r²SCAN, against HSE06's band edges run on Ba2CrO5 [C2/m], vanadium-for-Cr substitution finished: acceptor level above the VBM = 0.72 eV, min(E_T − E_V, E_C − E_T) for the deepest defect level = 0.72 eV
r²SCAN, against HSE06's band edges run on CaSi2B2O8 [Pnma], Ar in an interstitial position finished: acceptor level above the VBM = 6.88 eV, min(E_T − E_V, E_C − E_T) for the deepest defect level = 0.80 eV